Calculated properties

α-cristobalite SiO2(101) with 4.9 F per nm², recoil ejection of SiF from the surface, kick along the outward normal to the group SiF as a whole, which has 3 Si-O bonds to the surface and whose Si lies 1.45 Å below the highest atom, 1.63 nm² cell at 0 K by r2SCAN => mean length of its Si-O bonds to the surface (before the kick) 1.61 Å, Si-F bond length within the group (before the kick) 1.57 Å, total Bader charge of the group before recoil 2.41 e, q(Si) of the kicked atom (Bader partitioning, before recoil) 3.24 e, mean partial charge from Bader analysis on the oxygen attached to it before momentum transfer -1.62 e
(CH₃)₃CNH₂(ad) → (CH₃)₃CNH(ad) + H(ad) on β-Mo₂N(001) (Mo/N-terminated) by r²SCAN+rVV10//rev-vdW-DF2 (remark: not checked against measurements) => ΔE_rxn (species adsorbed separately) -0.28 eV
bare Cu(111), reaction HfCl4 → HfCl3* + Cl* at a full inhibitor layer of pyrrole (bound by pyrrole → C4H4N* + ½ H2; 4.0 per nm²), 1.48 nm² cell, gas at 10 Pa by transition-state theory on optB88-vdW//r²SCAN+rVV10 (remark: not checked against measurements; an unconfirmed saddle; the inhibitors move aside, over an unknown barrier; the product can fall back, so it assumes a further step that takes 1 s; with estimated vibrations) => log10 of the net rate per site in s⁻¹ at 150 °C, ignoring competing reactions -2.0, log10 of the net rate per site in s⁻¹ at 250 °C, ignoring competing reactions -3.7, log10 of the net rate per site in s⁻¹ at 350 °C, ignoring competing reactions -5.1
an In vacancy with added 3 H near the interface of amorphous Al2O3 on amorphous In3GaZn2O8, 2.3 Å into the amorphous In3GaZn2O8 from interface 1 by HSE06 (remark: one site in one model) => total spin magnetization in charge state +1 1 μ_B, maximum Hirshfeld spin moment on a single atom (O), charge state +1 0.85 μ_B
PCl3 adsorbed on Si0.5Ge0.5(100)-(2×1), with one H on each dimer atom, coverage 0.82 per nm², intact by r²SCAN+rVV10 (remark: one random arrangement of the alloy) => surface preparation energy (distortion to the adsorption geometry) 0.01 eV, adsorbate preparation energy 0.00 eV, adsorbate-slab interaction energy, excluding deformation energies -0.35 eV, nonlocal correlation contribution to the adsorption energy (dispersion) -0.25 eV, ZPE change on adsorption 0.01 eV, top harmonic vibrational wavenumber of the adsorbate 494 1/cm
Cu₂O(100) with 5.6×10¹⁴ cm⁻² bridging OH (copper native oxide model), reaction [C6H6N]* + Ru(EtCp)2 → EtCp* + [C6H6N]Ru(EtCp) (Ru(EtCp)2 = bis(ethylcyclopentadienyl)ruthenium) at a full inhibitor layer of aniline (bound by aniline + OH* → C6H6N* + H2O; 4.2 per nm²), less one molecule per cell,, simulation cell cross-section 1.43 nm² by rev-vdW-DF2//r²SCAN+rVV10 (remark: not checked against measurements; a surface atom is drawn up, over an unknown barrier; from a constrained structure, not a true saddle) => ΔETS (vs. separated reactants) 4.20 eV, Ea from the adsorbed state 4.89 eV
acac* + N₂H₄* → Hacac* + NH₂NH* on Ni(111), Hacac: acetylacetone (enol), acac: acetylacetonate by r²SCAN+rVV10//rev-vdW-DF2 (remark: the same calculation in rev-vdW-DF2 missed its lab check) => activation energy Ea (reference: reactants adsorbed separately) 0.59 eV
amorphous 5:1:6 indium-gallium-zinc oxide, O atom (bonded to 1 In and 3 Zn; 3.06 Å from the defect) at an O vacancy (charge +2; the missing O was bonded to 1 In, 1 Ga and 2 Zn; nearest metals Zn at 2.0 Å, Ga at 2.1 Å, In at 2.3 Å, Zn at 2.8 Å and Zn at 3.0 Å) by LAK on r²SCAN geometries (remark: such values missed their lab check; a learned potential made the glass) => ¹⁷O quadrupolar coupling constant C_Q 1.48 MHz
isolated neutral F–Sr diatomic system, head-on approach along the lowest potential curve found, at the stated c.m. energy by scalar-relativistic r²SCAN (remark: not checked against measurements) => distance of closest approach r0 at E = 1000 eV 0.4436 Å, distance of closest approach r0 at E = 3000 eV 0.2895 Å
isolated neutral Be–Br diatomic system, head-on approach along the lowest potential curve found, at the stated c.m. energy by scalar-relativistic ωB97M-V (remark: not checked against measurements) => distance of closest approach r0 at E = 1 eV 1.451 Å, distance of closest approach r0 at E = 3 eV 1.382 Å, distance of closest approach r0 at E = 10 eV 1.232 Å, distance of closest approach r0 at E = 30 eV 1.023 Å, distance of closest approach r0 at E = 100 eV 0.740 Å, distance of closest approach r0 at E = 300 eV 0.520 Å
the reaction CH2C(O)CCHCHC* → CHC(O)CCHCHC* + H* on Rh(211) by r²SCAN+rVV10//rev-vdW-DF2 (remark: the same calculation in rev-vdW-DF2 missed its lab check; the slab's lower magnetic state isn't used) => activation energy (Ea) relative to the adsorbed reactant state 0.74 eV
lone antimony atom on a free-standing one-layer 1T-PtS₂ membrane with two S vacancies, one in each face and as near each other as possible by r²SCAN+rVV10 (remark: this method missed its lab check; may not be converged; the empty opening is metastable) => binding energy at the most stable site, relative to the free atom (positive = bound) 3.91 eV, energy of the transition state for crossing the sheet, with the free atom as zero -2.17 eV, most favorable site energy measured from bulk antimony -1.12 eV, energy at the through-sheet saddle point with respect to bulk antimony 0.62 eV, energy at the most stable site relative to an adatom on the pristine sheet -2.98 eV, energy of the penetration transition state referenced to the adatom on the pristine sheet -1.23 eV
wurtzite zinc(II) oxide [P6₃mc], N on the O site (NO), spin state with total moment 2 μB for defect charge +3 and 1 μB for defect charge +2 by r2SCAN (remark: one charge is never the lowest (negative U); one charge would lose its carrier to a band; from an extrapolated curve; such values missed their lab check) => energy released on relaxing charge state +3 from the equilibrium geometry of charge state +2 to its own 0.83 eV, Huang–Rhys factor on the q = +3 potential energy surface, starting from the q = +2 structure 29
reaction of HF(aq) with the low-k SiOCH model cluster Si(OH)₃-CH₃ that cleaves the Si–C bond, 3 additional explicit H₂O, etchant at 1 mol L⁻¹, alternative pathway (associative) rather than the lowest found by PBE0-D3(BJ)/SMD//B3LYP-D4 (remark: this method missed its lab check) => overall free-energy barrier ΔG‡ (25 °C, largest climb from the reactants or any earlier minimum) 167.2 kJ mol⁻¹
otherwise H-covered Si0.25Ge0.75(001)-2×1, reaction SiHCl3(g) → SiHCl2* + Cl* (dissociative adsorption) at the two atoms of one dimer (bare Si and bare Si), 2.51 nm² cell by rev-vdW-DF2//r²SCAN+rVV10 (remark: not checked against measurements; one random arrangement of the alloy) => ΔE_ads before reaction (negative if bound) -0.37 eV, reaction energy relative to the separated reactants -2.16 eV
CrGa4 [Im-3m], r2SCAN structure by LAK + Boltzmann transport with a constant relaxation time (remark: the same calculation in r2SCAN missed its lab check on Hall coefficients for a constant mean free path; the mean Hall coefficient's sign depends on the scattering that is assumed; may not be converged) => weak-field ordinary Hall coefficient at 295 K 3.14 ×10⁻¹⁰ m³/C
polar Pca2₁ phase of ZrO₂ with 18.8 cat.% Sb and compensating vacancies on 4.69% of O sites, zero pressure, one Zr₂₆Sb₆O₆₁ SQS by PBEsol => mean static relative permittivity at constant strain 28.5, εa at fixed strain (static, long axis) 25.1, strain-clamped static dielectric constant εbb 30.2, polar-axis (c) static dielectric constant, strain-clamped 30.1
Ru(0001) fully covered with fcc-site H, Zr atom (bonded to 4 N, and to 3 Ru of the surface) of intact adsorbed Zr(NMe2)4, adsorption density 0.99 nm⁻² by RPBE ΔSCF on r²SCAN+rVV10 geometries (remark: its lab check passed, but had no case like this; partly dissociated, with a bond stretched by over 18%; its calibration, in a metal, may not carry over; a bond of the surface opens; less sure for a transition metal in a compound) => binding energy of the Zr 3d5/2 photoemission line (zero at the Fermi level, calibrated using one measured line) 180.19 eV
InGaZnO₄ (amorphous, low density, 4.75 g/cm³), O atom (bonded to 3 Ga and 1 Zn; 2.71 Å from the defect) at an O vacancy (charge +2; the missing O was bonded to 1 In, 1 Ga and 1 Zn; nearest metals Zn at 2.0 Å, In at 2.3 Å, Ga at 2.9 Å, Zn at 3.2 Å and Ga at 3.3 Å) by r2SCAN (remark: such values missed their lab check; a learned potential made the glass) => ¹⁷O quadrupolar coupling constant C_Q 1.86 MHz, electric-field-gradient (EFG) asymmetry η 0.41
oxidation of the Ge–H bond in the SiGe cluster model Ge(SiH₃)(OH)₂–H by HO₂⁻ in water, 3 additional explicit water molecules, 1 M etchant, single-step oxidation by ωB97M-V/C-PCM//B3LYP-D4 (remark: this method missed its lab check; the change with temperature is unreliable; probably too high, as this functional overestimates saddles with a long O-O bond; ωB97M-V's barriers for Ge and SiGe are far above those from measured etch rates) => common logarithm of the transition-state theory (TST) rate per bond per second in 1 molar etchant at 80 °C -2.3
diamond cubic elemental silicon [Fd3̄m], interstitial Zr (Zrᵢ), spin state with total moment 2 μB for defect charge +2 and 3 μB for defect charge +1 by r2SCAN (remark: the spin is unsure; such values missed their lab check) => emission FWHM at 0 K for electron capture in charge state +2 0.10 eV
formation of [RhH(CH₃O)(acac)(CO)] by gas-phase oxidative addition of CH₃OH to [Rh(acac)(CO)], acac: acetylacetonate by transition-state theory with Eckart tunneling on PW6B95-D3(BJ)//ωB97X-D3(BJ) (remark: the same calculation in ωB97M-V missed its lab check on rates; may be far slower at low pressure) => base-10 logarithm of the limiting high-pressure rate constant k∞ in cm³ molecule⁻¹ s⁻¹ at 100 °C -17.4, base-10 logarithm of the limiting high-pressure rate constant k∞ in cm³ molecule⁻¹ s⁻¹ at 200 °C -16.9, base-10 logarithm of the limiting high-pressure rate constant k∞ in cm³ molecule⁻¹ s⁻¹ at 300 °C -16.5, base-10 logarithm of the limiting high-pressure rate constant k∞ in cm³ molecule⁻¹ s⁻¹ at 400 °C -16.2
reaction CNH* → CN* + H* on Al/Ni-terminated NiAl(110) precovered with 6.4 CN per nm², cell cross-section 0.94 nm^2 by optB88-vdW//rev-vdW-DF2 (remark: not checked against measurements; the layer rearranges into a higher form than its reference, and a lower one may exist) => ΔE_rxn (species adsorbed separately) 0.23 eV
dissociation of PtOCl into PtCl and O in the gas phase by B2GP-PLYP-D3(BJ)//ωB97X-D3(BJ) (remark: not checked against measurements; a ground state's spin is unsure) => D_0 3.87 eV
gas-phase reaction HfCp2Cl2 + SiH(NH2)3 → HfHCp2Cl + SiCl(NH2)3, second reactant: a molecular model of a hydride on nitride; surface modeled: silicon nitride by transition-state theory with Eckart tunneling on ωB97M-V//ωB97X-D3(BJ) (remark: not checked against measurements) => base-10 logarithm of the limiting high-pressure rate constant k∞ in cm³ molecule⁻¹ s⁻¹ at 100 °C -27.8, base-10 logarithm of the limiting high-pressure rate constant k∞ in cm³ molecule⁻¹ s⁻¹ at 200 °C -25.4, base-10 logarithm of the limiting high-pressure rate constant k∞ in cm³ molecule⁻¹ s⁻¹ at 300 °C -23.8, base-10 logarithm of the limiting high-pressure rate constant k∞ in cm³ molecule⁻¹ s⁻¹ at 400 °C -22.6
cobalt at the Σ5 [001](210) symmetrical tilt grain boundary in fcc iridium, substitutional at Ir site, 1.21 solute atoms/nm² by r²SCAN + Landauer transport (remark: this method missed its lab check on pure metals' clean boundaries; what a magnetic solute adds depends strongly on the functional; may not be converged) => spin-up RA product 1.06 fΩ m², spin-down resistance-area product 1.01 fΩ m²
rutile (titania), Be on the Ti site (BeTi) by HSE06 => shortest Be–O separation, defect charge +2 1.60 Å, distance of the Be atom from the lattice site, charge +2 0.85 Å, shortest Be–O separation, defect charge -2 1.56 Å, distance of the Be atom from the lattice site, charge -2 1.09 Å
second transition state in the aqueous cleavage of the Si-O bond of Si(OH)3-OSO2OH (a cluster model of SiO2 in sulfuric acid) by OH⁻, 3 further explicit waters, etchant at 1 mol/L, associative path; at this point: Si-O breaks and 2 H transfers by B3LYP-D4/C-PCM => interatomic distance r(Si-O) for the bond to the departing group 1.964 Å, imaginary frequency magnitude 428 1/cm
amorphous indium gallium oxide with an atomic In:Ga ratio of 1:1, In atom (bonded to 6 O at 2.13 to 2.32 Å), undefected host, quenched structure no. 4 by HSE06 on r²SCAN geometries (remark: such values missed their lab check, which had only other elements; a learned potential made the glass) => ¹¹⁵In NMR quadrupolar coupling parameter C_Q -215 MHz
amorphous indium zinc oxide with an atomic In:Zn ratio of 1:2, O atom (bonded to 2 In and 2 Zn; 3.92 Å from the defect) at an O vacancy holding one H (charge +1; as H on metal; the missing O was bonded to 2 In and 2 Zn; nearest metals Zn at 2.0 Å, Zn at 2.1 Å, In at 2.1 Å, In at 2.4 Å and Zn at 3.4 Å) by HSE06 on r²SCAN geometries (remark: such values missed their lab check; a learned potential made the glass) => ¹⁷O quadrupolar coupling constant C_Q -2.09 MHz
MoO₂Cl₂ adsorbate on a clean TiSi₂(001) substrate (C54 phase), not dissociated, surface concentration 0.64E14 cm-2 by r²SCAN+rVV10 (remark: partly dissociated, with a bond stretched by over 18%; the thin slab distorts; the surface is metastable, as it has a lower form; at best metastable, as a reacted form is lower in r2SCAN+rVV10) => total Bader charge summed over the adsorbate atoms, net of nuclear charge -2.80 e, work function change upon adsorption 0.47 eV
Sc-substituted wurtzite AlN (8.33% cation-site substitution), (0001) film, +1% epitaxial strain, one Al₄₄Sc₄N₄₈ SQS supercell by r²SCAN+rVV10 => crystal volume per cation-sublattice site 21.58 Å³, c/a axial ratio 1.560, average internal cell parameter u, in units of c 0.3876, half the trace of the in-plane stress tensor (tensile positive) 4.2 GPa